{"formula": "Sr3PbSe4", "sg": "Pmmm, orthorhombic", "xc": "HSE", "calculated band gap [eV]": 2.58}